First-principles data

Task: estimate the r2SCAN+U+rVV10 result for Cr$_2$O$_3$F [Amm2].
Answer: ρ 4.78 g/cm³ and Fermi-level density of states 0.167 per eV per atom

Task: estimate the r2SCAN result for TiBeSi [P$\bar{6}$m2].
Answer: ρ 3.73 g/cm³, atomisation energy per atom 4.93 eV atom⁻¹ and Fermi-level density of states 0.21 per eV per atom

Q: What does PBE+D3 give for Li$_2$Ca$_3$ [R$\bar{3}$m]?
A: The ρ is 1.40 g/cm³ and the Fermi-level density of states is 0.98 per eV per atom.

Q: What does r2SCAN give for La$_3$Ag$_4$Sn$_4$ [Immm]?
A: The ρ is 7.87 g/cm³, the ΔE vs. competing phases is -33 meV per atom, the atomisation energy per atom is 3.95 eV atom⁻¹ and the Fermi-level density of states is 0.25 per eV per atom.

Task: estimate the r2SCAN result for VMnNi$_2$Sb$_2$ [P$\bar{4}$m2].
Answer: ρ 7.62 g/cm³, ΔE vs. competing phases -3 meV per atom, atomisation energy per atom 4.04 eV atom⁻¹ and Fermi-level density of states 0.46 per eV per atom

Task: estimate the r2SCAN+U+rVV10 result for Ti$_2$TeCl$_4$ [C2/c].
Answer: ρ 3.29 g/cm³ and ΔE vs. competing phases 89 meV per atom

Q: What does r2SCAN+U+rVV10 give for Ag$_7$Fe$_2$O$_2$Cl$_9$ [Immm]?
A: The ρ is 5.20 g/cm³, the ΔE vs. competing phases is 40 meV per atom and the Fermi-level density of states is 0.17 per eV per atom.

Task: estimate the r2SCAN result for LuNi$_4$C [P6/mmm].
Answer: ρ 10.00 g/cm³, ΔE vs. competing phases 37 meV per atom, atomisation energy per atom 5.36 eV atom⁻¹ and Fermi-level density of states 0.72 per eV per atom